| Crystal | Space group | Case | Method | Spin polarisation near the Fermi level [%] | Largest spin moment on one atom [μB] |
|---|---|---|---|---|---|
| Ti3Co3Ge2Si | P-62m | +1% biaxial strain in the (0001) plane | LDA | 8.72 | 0.303 |